{"formula": "GdSI", "sg": "#59", "xc": "HSE06", "calculated band-gap energy [eV]": 3.54}
{"formula": "titanium monohydride", "sg": "#225", "xc": "r²SCAN", "calculated band-gap energy [eV]": 0.00}
{"formula": "Cs2PtI4Cl2", "sg": "#136", "xc": "HSE06", "calculated band-gap energy [eV]": 1.56}
{"formula": "CaV2O6", "sg": "C2/m", "xc": "HSE06", "calculated band-gap energy [eV]": 4.00}
{"formula": "Gd3In5O12", "sg": "#164", "xc": "HSE06", "calculated band-gap energy [eV]": 2.56}
{"formula": "Cu2TaIr3S8", "sg": "#121", "xc": "HSE06", "calculated band-gap energy [eV]": 1.83}
{"formula": "InTaO2", "sg": "#194", "xc": "r²SCAN", "calculated band-gap energy [eV]": 0.00}
{"formula": "Si3S4", "sg": "#180", "xc": "r2SCAN+rVV10", "calculated band-gap energy [eV]": 2.35}
{"formula": "lithium nitrate", "sg": "#182", "xc": "HSE06", "calculated band-gap energy [eV]": 4.06}
{"formula": "Eu2Si", "sg": "#62", "xc": "HSE06", "calculated band-gap energy [eV]": 0.00}
{"formula": "Cs7LiSi8", "sg": "#205", "xc": "r²SCAN", "calculated band-gap energy [eV]": 1.74}
{"formula": "Na2TeI6", "sg": "#14", "xc": "HSE06", "calculated band-gap energy [eV]": 2.32}
{"formula": "Mg8GeSi3O16", "sg": "Cm", "xc": "r²SCAN", "calculated band-gap energy [eV]": 4.88}
{"formula": "2H-molybdenum(IV) sulfide", "xc": "HSE06", "calculated band-gap energy [eV]": 1.47}
{"formula": "RbNaCoMnSe3", "sg": "#19", "xc": "HSE06", "calculated band-gap energy [eV]": 2.72}
{"formula": "ZrGeO4", "sg": "I41/a", "xc": "HSE06", "calculated band-gap energy [eV]": 5.78}
{"formula": "stannite CuZn2InS4", "sg": "#121", "xc": "HSE06", "calculated band-gap energy [eV]": 2.05}
{"formula": "lead difluoride", "sg": "#189", "experimental value": "PbF2 (CaF2 type, Fm-3m): band gap = 5.0 eV (approximate)", "xc": "G0W0 with spin-orbit coupling", "calculated band-gap energy [eV]": 5.21}
{"formula": "CaFe4C3", "sg": "#123", "xc": "r²SCAN", "calculated band-gap energy [eV]": 0.00}
{"formula": "LiSrP", "sg": "#194", "xc": "DD-RSH-CAM with spin-orbit coupling", "calculated band-gap energy [eV]": 2.27}
{"formula": "GeSi2Te3", "sg": "R3m", "xc": "HSE06", "calculated band-gap energy [eV]": 0.00}
{"formula": "MnFeHfN3", "sg": "#139", "xc": "r²SCAN", "calculated band-gap energy [eV]": 0.00}
{"formula": "MnVBO4", "sg": "Pnma", "xc": "r2SCAN+U", "calculated band-gap energy [eV]": 1.40}
{"formula": "Mg3MnO4", "sg": "R-3m", "xc": "r²SCAN", "calculated band-gap energy [eV]": 2.86}
{"formula": "Hf2TaO4H4", "sg": "#11", "xc": "HSE06", "calculated band-gap energy [eV]": 0.00}
{"formula": "Mn5Fe", "sg": "#12", "xc": "r²SCAN", "calculated band-gap energy [eV]": 0.00}
{"formula": "Tl2Si2O7", "sg": "C2/m", "xc": "HSE06", "calculated band-gap energy [eV]": 2.59}
{"formula": "MgTaO", "sg": "#8", "case": "spin-unpolarized", "xc": "r²SCAN", "calculated band-gap energy [eV]": 0.00}
{"formula": "NaCd2InS4", "sg": "#155", "case": "start: HSE06", "xc": "GW (G₀W₀@HSE06)", "calculated band-gap energy [eV]": 3.48}
{"formula": "RaSnWO6", "sg": "Pc", "xc": "r²SCAN", "calculated band-gap energy [eV]": 2.17}
{"formula": "Mg6ZnFe17O31N", "sg": "#1", "xc": "HSE06", "calculated band-gap energy [eV]": 2.70}
{"formula": "Sc3HfFePd3Sb4", "sg": "R3m", "xc": "r2SCAN+rVV10", "calculated band-gap energy [eV]": 0.00}